Simulation summary

| crystal | space group | system | functional | remark | result |
|---|---|---|---|---|---|
| AgNiY$_{2}$ | Amm2, orthorhombic | - | PET-OMat-S (machine-learned potential) | without LO-TO splitting | highest-frequency Γ mode without LO–TO splitting 183 cm-1 |
| Cd$_{2}$P$_{3}$SbSi$_{2}$ | C2, monoclinic | - | DFT-r2SCAN | doubtful | ⟨ε$_{∞}$⟩ 10.95; directionally averaged long-wavelength refractive index 3.310 |
| Ga$_{4}$SSe$_{2}$Te | Cm, monoclinic | - | rVV10 | - | E$_{f}$ -0.52 eV atom⁻¹ |
| FeNb$_{2}$NiSn$_{2}$ | I$\bar{4}$2d, tetragonal | - | PET-OMat-S (machine-learned potential) | - | shear modulus (VRH average) 72.71 GPa; isotropic Young's modulus in the Voigt–Reuss–Hill (VRH) scheme 187.2 GPa; stiffness matrix element C11 271.9 GPa; stiffness matrix element C12 84.47 GPa; stiffness matrix element C13 83.32 GPa; stiffness matrix element C33 277.1 GPa |
| AlB2-type yttrium diboride | P6/mmm, hexagonal | - | DFT-HSE06 | - | softest optical mode frequency at q = 0 (negative if unstable) 359.2 cm-1 |
| C$_{5}$MoSi$_{3}$Ti | P3m1, trigonal | (0001) biaxial strain, ε = +2% | PET-OMat-S (machine-learned potential) | - | volume per atom 11.9 Å3/atom |
| CdCo$_{2}$MgO$_{4}$ | R3m, rhombohedral | - | DFT-r2SCAN | not the ground state | volume per atom 12.8 Å3/atom |
| Na$_{2}$S$_{2}$Se$_{2}$SnZr | P2/m, monoclinic | - | DFT-r2SCAN | - | E$_{f}$ -1.30 eV atom⁻¹ |
| Mo$_{2}$V | C2/m, monoclinic | - | MS-B86bl | - | electronic density of states near the Fermi level (within about 0.2 eV) 0.550 states/eV per atom |
| Au$_{2}$MgSc | P4/mmm, tetragonal | - | DFT-PBEsol | - | B$_{0}$ 97 GPa |
| AlGa$_{4}$P$_{6}$Sc | P3m1, trigonal | - | DFT-PBEsol | - | volume per atom 21.0 Å3/atom |
| cubic perovskite CsF$_{3}$Hg | Pm$\bar{3}$m, cubic | (111) biaxial strain, ε = -3.6% | DFT (LDA) | - | E$_{strained}$ − E$_{unstrained}$ 9.676 meV atom⁻¹; average in-plane stress (σ$_{xx}$ + σ$_{yy}$)/2 (tensile > 0) -2.220 GPa |
| CdCu$_{2}$S$_{2}$SiTe$_{2}$ | C2, monoclinic | - | DFT-r2SCAN | - | computed lowest direct bandgap 0.983 eV |
| LiSr2NTe | P4/mmm | - | DFT-PBEsol | - | softest optical mode frequency at q = 0 (negative if unstable) 79.99 cm-1 |
| S$_{5}$SeSn$_{3}$ | R3, rhombohedral | -2.25% uniaxial deformation along [11$\bar{2}$0] | HSE06+D3(BJ) | - | softest optical mode frequency at q = 0 (negative if unstable) 72.01 cm-1 |
| Hf2ZrC2 | R-3m | - | DFT-PBEsol | - | softest optical mode frequency at q = 0 (negative if unstable) 92.40 cm-1; ρ$_{ab}$ (phonon-limited, 300 K) 16.90 uOhm cm; phonon-induced electrical resistivity in the c direction at 300 K 30.12 uOhm cm; EPC constant λ 0.208; average distance an electron travels between collisions at 300 K 10.36 nm |
| Cu$_{3}$O$_{6}$ScY$_{2}$ | C2/m, monoclinic | - | HLE17 | doubtful | directional harmonic mean hole mass ⟨1/m$_{h}$*⟩⁻¹ 5.530 m_0 |
| Cs2PdS2 | Immm | - | DFT-PBEsol | doubtful | CBM effective mass 1.11 m_0 |
| As$_{2}$Br$_{3}$SbSr$_{6}$ | C2/m, monoclinic | - | optB88-vdW | - | directional harmonic mean hole mass ⟨1/m$_{h}$*⟩⁻¹ 0.534 m_0; ΔH$_{mix}$ relative to Sr$_{2}$SbBr (R$\bar{3}$m) and Sr$_{2}$AsBr (R$\bar{3}$m) 4.448 meV atom⁻¹ |
| Al$_{4}$CdMgO$_{8}$ | F$\bar{4}$3m, cubic | - | DFT-r2SCAN | - | CBM effective mass 0.37 m_0 |
| Al$_{3}$GaTi$_{2}$ | R$\bar{3}$m, rhombohedral | - | DFT-PBEsol | - | B$_{0}$ 119 GPa |
| BaFeLa$_{2}$ | R3m, rhombohedral | - | BEEF-vdW | - | computed electronic band gap 0.00 eV |
| Si$_{2}$Sn | I$\bar{4}$m2, tetragonal | (001) biaxial strain, ε = +2% | DFT-HSE06 | - | computed electronic band gap 0.71 eV |
| HfInN$_{2}$ | P4/mmm, tetragonal | - | DFT-PBEsol | - | electronic density of states near the Fermi level (within about 0.4 eV) 0.275 states/eV per atom; shear modulus (VRH average) 81.70 GPa; isotropic Young's modulus in the Voigt–Reuss–Hill (VRH) scheme 216.5 GPa; highest zone-center phonon frequency of the computed cell 500.2 cm-1; ΔH$_{mix}$ relative to HfN (Fm$\bar{3}$m) and InN (Fm$\bar{3}$m) 201.7 meV atom⁻¹; ν$_{H}$ 0.325 |